Computed values

With transition-state theory on HSE06-D3(BJ)//r²SCAN+rVV10, we obtain for the reaction [CHO2]* + HfCl4 → Cl* + [CHO2]HfCl3 at a full inhibitor layer of HCOOH (bound by HCOOH + OH* → CHO2* + H2O; 4.1 per nm²) on amorphous SiO2 with 4.1 OH per nm² (1.45 nm² cell, gas at 10 Pa) (remark: not checked against measurements; one patch of a glass that a learned potential made; the slab has a lower form; with estimated vibrations) an Arrhenius activation energy for desorption of the gaseous product at 250 °C of 1.05 eV and a common logarithm of k_des in s⁻¹ for the volatile product at 250 °C of 8.8.